Computed values

formula & space group & functional & result \\
\hline
tetragonal Al$_2$AgIr$_2$FeTi$_2$ & P-4m2, tetragonal & r²SCAN & mean Bader charge on titanium atoms 1.47 e; mean Bader charge on iron atoms -0.51 e; mean Bader charge on iridium atoms -2.68 e; mean Bader charge on silver atoms -0.74 e; mean Bader charge on aluminum atoms 1.83 e \\
rhombohedral lithium calcium rhenium nitride Li$_3$CaReN$_3$ & R-3, rhombohedral & r²SCAN & mean Bader charge on lithium atoms 0.86 e; mean Bader charge on calcium atoms 1.48 e; mean Bader charge on rhenium atoms 1.24 e; mean Bader charge on nitrogen atoms -1.77 e \\
hexagonal intermetallic Ca$_2$Au$_3$Zn$_6$ & P-62m, hexagonal & r²SCAN & mean Bader charge on calcium atoms 1.46 e; mean Bader charge on gold atoms -1.21 e; mean Bader charge on zinc atoms 0.12 e \\
Ca2AcSbO6 & Pc & r²SCAN & mean Bader charge on calcium atoms 1.59 e; mean Bader charge on actinium atoms 2.28 e; mean Bader charge on antimony atoms 3.02 e; mean Bader charge on oxygen atoms -1.41 e \\
RbAgZrTe2S & P21/m & r2SCAN+rVV10 & mean Bader charge on rubidium atoms 0.80 e; mean Bader charge on silver atoms 0.06 e; mean Bader charge on zirconium atoms 1.99 e; mean Bader charge on tellurium atoms -0.81 e; mean Bader charge on sulfur atoms -1.22 e \\
monoclinic intermetallic La$_2$Au$_2$In$_3$ & C2/m, monoclinic & r²SCAN & mean Bader charge on lanthanum atoms 1.47 e; mean Bader charge on gold atoms -1.30 e; mean Bader charge on indium atoms -0.11 e \\
tetragonal intermetallic MnNi$_2$Rh & I-4m2, tetragonal & r²SCAN & mean Bader charge on manganese atoms 0.77 e; mean Bader charge on nickel atoms -0.09 e; mean Bader charge on rhodium atoms -0.59 e \\
ScTi9N9 & P-1 & r²SCAN & mean Bader charge on scandium atoms 1.73 e; mean Bader charge on titanium atoms 1.67 e; mean Bader charge on nitrogen atoms -1.86 e \\